DFT results

| Compound | Symmetry | System | Method | Remark | Result |
|---|---|---|---|---|---|
| C3H5AuClN | P21/m | at 1 GPa | HSE06+D3(BJ) | - | volume 11 Å³/atom |
| GaBN2 | No. 156 | +1% (0001) biaxial strain | MACE-MPA-0 (machine-learned potential) | - | volume 9 Å³/atom |
| Fe2Pt3Co2 | C2/m | - | optPBE-vdW | - | theoretical band gap 0.0 eV |
| cesium rhodium fluoride Cs3RhF6 | No. 225 | - | BLYP | doubtful: it includes the strain energy of another functional's geometry | formation energy -2.4 eV/atom |